Computed values

With HSE06, we obtain for a Cs2TaF2Br4(110) slab in C2/m, No. 12 (12.2 Å thin film) a calculated band gap of 0.00 eV.
Calculations on BaRu2O6 in P-31m, No. 162 with LDA (remark: doubtful: the average over energy may be far from the value at the Fermi level itself, and can even change the other way) yield a density of states within about 0.4 eV of the Fermi level of 0.585 states/eV per atom.